Calculated properties

Compound & Space group & expt. & Theory & Remark & Formation energy [eV per atom] \\
\hline
Ti3Co3GeSi2 & P-62m & - & AM05 & - & -0.80 \\
iron silicide (FeSi) & Fm$\bar{3}$m, #225 & FeSi (P213): formation enthalpy -19.2 kcal/mol (298 K, listed as formation energy) & revPBE & not the ground state; doubtful: it includes the strain energy of another functional's geometry & 0.28 \\
strontium iron niobium oxide (Sr$_{2}$FeNbO$_{6}$) & P4/mmm, #123 & - & GGA-PBE & - & -2.51 \\
Ba1 Hf2 O6 Sr1 & No. 44 & - & r2SCAN meta-GGA & - & -3.74 \\